Within DFT-LDA, β1-ZnNi (P4/mmm, no. 123) is found to have a density of states within about 0.4 eV of the Fermi energy of 0.342 states/eV per atom. Within r2SCAN meta-GGA, 15R-SiC is found to have a lattice parameter along the a axis of 3.078 Å and a unit-cell edge length c of 37.77 Å. In experiments on it, a = 3.079, c = 37.78 Å (15R).